First-principles data

Calculations on an isolated slab with 6 metal-atom layers built from bulk P42/nmc HfO<sub>2</sub> in the (001) orientation (planes indexed using lattice constants 3.6, 3.6, 5.2 Å, after adsorption of 1 HCl on each face of the 25 Å² cell) with HSE06 on r2SCAN+rVV10 geometries (remark: not checked against measurements) yield a bulk energy difference ΔE, parent phase minus monoclinic (P21/c) phase of 154.7 meV per cation.
Calculations on an In atom (bonded to 6 O; 2.57 Å from the defect) at interstitial H (charge +1; as a hydroxyl; nearest metals In at 2.5 Å, In at 2.6 Å, In at 2.8 Å, Ga at 3.1 Å and In at 3.1 Å) in amorphous In-Ga-Zn oxide (In:Ga:Zn = 4:1:1) with r²SCAN (remark: not checked against measurements; a learned potential made the glass; without the cell's charged background, about 0.2 eV higher per unit of positive charge; with the core hole its sign may differ) yield an In 1s XPS binding energy shift (initial-state approximation) referenced to the mean of all In sites in the defect-free film of 0.12 eV and an In 1s binding energy shift in the initial-state approximation, relative to the same atom without the defect of 0.38 eV.
With rev-vdW-DF2, we obtain for the reaction Ta(CH3)3Cl2* + AlCl2* → Ta(CH3)3Cl* + AlCl3* on the Al-terminated Al3Ta(110) surface (remark: this method puts whole depositions too far uphill; an adsorbed state has a lower form, perhaps behind a barrier) a reaction energy for separately adsorbed reactants and products of -2.29 eV.
Calculations on AlMe3 adsorbed on bare β-Si3N4(0001) (coverage 0.67 per nm², intact) with RPA@PBEsol//r2SCAN+rVV10 (remark: not checked against measurements; counts from the monomer, though the vapour can be largely dimers; the surface is metastable, as it has a lower form; at best metastable, as a reacted form is lower in r2SCAN+rVV10) yield a binding energy to the surface (negative if bound) of -2.50 eV.